First-principles data

With r²SCAN, we obtain for Co2Pd3 [I4/mmm] a largest atomic moment of 2.23 μB, a magnetisation of 0.89 T, a size of the spin polarisation at Fermi level of 64 % and a lead of parallel spins over the best other order of 29 meV per magnetic atom.

Calculations on GdIn17GeSe8S9 [R3m] with r2SCAN+rVV10 (remark: the magnetic order is undecided) yield a largest atomic moment of 6.97 μB, a magnetisation of 0.07 T and a lead of parallel spins over the best other order of 0.0 meV per magnetic atom.

Calculations on orthorhombic UGe7V8O32 [Fmm2, No. 42] with r2SCAN+U (remark: the magnetic order is undecided) yield a largest atomic moment of 1.36 μB, a magnetisation of 0.24 T and a lead of parallel spins over the best other order of -1 meV per magnetic atom.

Calculations on GdCuGe24Si32P5H [P1] with HSEsol (remark: the magnetic order is undecided) yield a largest atomic moment of 6.84 μB and a magnetisation of 0.06 T.

With r²SCAN, we obtain for tetragonal TiFeCo2Sb2 [P-4m2, No. 115] a largest atomic moment of 3.20 μB, a magnetisation of 0.47 T, a size of the spin polarisation at Fermi level of 100 % and a lead of parallel spins over the best other order of 17 meV per magnetic atom.

With r2SCAN+rVV10, we obtain for orthorhombic Cu2ReCl6 [Pnn2, No. 34] a largest atomic moment of 1.72 μB, a magnetisation of 0.00 T and a lead of parallel spins over the best other order of -23.6 meV per magnetic atom.

Calculations on hexagonal Y3Sc2Sn3 [P6_3/mcm, No. 193] with r²SCAN (remark: the magnetic order is undecided) yield a largest atomic moment of 0.15 μB, a magnetisation of 0.04 T, a size of the spin polarisation at Fermi level of 17 % and a lead of parallel spins over the best other order of 1 meV per magnetic atom.

Calculations on Ni2MnAl [Fm-3m] with r²SCAN yield a largest atomic moment of 3.63 μB, a magnetisation of 1.16 T, a size of the spin polarisation at Fermi level of 56 % and a lead of parallel spins over the best other order of 48 meV per magnetic atom.